Calculated properties

vdW-DF-C09 gives monoclinic PdNiTe4 [P2/m] (+3% biaxial strain in the (001) plane) a theoretical band gap of 0.00 eV.

AM05 gives rutile (titanium dioxide) a theoretical band gap of 1.81 eV. When TiO2 (P42/mnm) is measured, the band gap is 3.0 eV (rutile).